First-principles data

- TiN(111) with NH adsorbed at full coverage in the would-be N positions of the next layer, MoOCl4 adsorbed, 0.93 nm² supercell: r²SCAN+rVV10 (remark: not checked against measurements; crowded by its periodic images; the adsorbed molecule is an ion) molecular adsorption energy (negative if bound) -2.89 eV
- methylated amorphous SiO2 (a model of SiOCH), with 2.8 Si-CH3 and 1.4 OH per nm², carrying the product of O-H* + Mo(cht)(CO)3 → O-Mo(CO)3(cht·H)*, H2 adsorbed, 1.45 nm² cell: optB88-vdW//r²SCAN+rVV10 (remark: not checked against measurements; one patch of a glass that a learned potential made; the precursor's own reaction is doubtful; the slab may have a lower form) molecular adsorption energy (negative if bound) -0.10 eV
- amorphous HfO2 with 6.7 OH per nm², HfCl4 adsorbed on a full inhibitor layer of 1,2-ethanedithiol (bound by ethanedithiol + OH* → C2H5S2* + H2O; 3.3 per nm²), 1.19 nm² cell: optB88-vdW//r²SCAN+rVV10 (remark: not checked against measurements; one patch of a glass that a learned potential made) molecular adsorption energy (negative if bound) -1.20 eV
- Ru(0001) (clean surface), dicobalt hexacarbonyl tert-butylacetylene adsorbed on a full inhibitor layer of aniline (bound by aniline → C6H6N* + ½ H2; 1.9 per nm²), less one molecule per cell,, 1.57 nm² supercell: optB88-vdW//r²SCAN+rVV10 (remark: not checked against measurements) molecular adsorption energy (negative if bound) -6.06 eV
- amorphous Al2O3 with 7.2×10¹⁴ OH/cm², MoCl5 adsorbed on a full inhibitor layer of pinacolborane (bound by HBpin + H* → BC6H12O2* + H2; 2.7 per nm²), 1.11 nm² supercell: optB88-vdW//r²SCAN+rVV10 (remark: not checked against measurements; one patch of a glass that a learned potential made; the slab has a lower form) molecular adsorption energy (negative if bound) -0.89 eV
- Mo(110), with half a layer of O in threefold hollows (2×1), MoF6 adsorbed, 1.12 nm² cell: RPBE//r²SCAN+rVV10 (remark: not checked against measurements; includes a rearrangement of the surface) molecular adsorption energy (negative if bound) -0.33 eV
- Si(100)-(2×1) with one Si–NH2 and one Si–H per dimer and all Si–NH2 sites along the same edge of the row, HfCl4 adsorbed on a full inhibitor layer of butanethiol (bound by BuSH + NH2* → C4H9S* + NH3; 3.4 per nm²), less one molecule per cell,, 1.18 nm² supercell: optB88-vdW//r²SCAN+rVV10 (remark: not checked against measurements) molecular adsorption energy (negative if bound) -1.56 eV
- distorted bare cubic TaN(100) surface, tetrakis(dimethylamido)hafnium adsorbed on a full inhibitor layer of aniline (bound by aniline → C6H6N* + ½ H2; 3.9 per nm²), less one molecule per cell,, 1.54 nm² supercell: optB88-vdW//r²SCAN+rVV10 (remark: not checked against measurements; its electronic state is in doubt; the ideal slab's distortion is peculiar to this cell) molecular adsorption energy (negative if bound) -1.25 eV
- clean CoSi2(111) whose top three atomic planes are Si, Co and Si, in that order, Mo(CO)6 adsorbed, 1.10 nm² supercell: RPBE//r²SCAN+rVV10 (remark: not checked against measurements; a lower, reacted state exists; includes a rearrangement of the surface; the adsorbed molecule has a nearly broken bond) molecular adsorption energy (negative if bound) 1.53 eV
- amorphous MoO3 with 4.1 OH per nm² (a model of molybdenum's native oxide), tetrakis(dimethylamido)hafnium adsorbed on a full inhibitor layer of pyridine (bound by pyridine → C5H4N* + H*; 2.0 per nm²), 1.46 nm² cell: optB88-vdW//r²SCAN+rVV10 (remark: not checked against measurements; one patch of a glass that a learned potential made) molecular adsorption energy (negative if bound) -1.32 eV
- a-WO3 with 4.1 OH/nm² (W native oxide model), MoO2Cl2 adsorbed on a full inhibitor layer of trimethoxy(propyl)silane (bound by Si(nPr)(OMe)3 + H* → SiC5H13O2* + CH4O; 2.0 per nm²), less one molecule per cell,, 1.46 nm² supercell: rev-vdW-DF2//r²SCAN+rVV10 (remark: not checked against measurements; one patch of a glass that a learned potential made) molecular adsorption energy (negative if bound) -0.73 eV
- W(110) (clean surface), MoCl5 adsorbed on a full inhibitor layer of CF3C2H4SH (bound by CF3C2H4SH → C3H4SF3* + ½ H2; 6.1 per nm²), 1.48 nm² supercell: optB88-vdW//r²SCAN+rVV10 (remark: not checked against measurements) molecular adsorption energy (negative if bound) -0.46 eV